According to HSE06 hybrid DFT, La2MnZnAs2Se2 [P-4m2] (remark: not the ground state) has a theoretical band gap of 0.0 eV.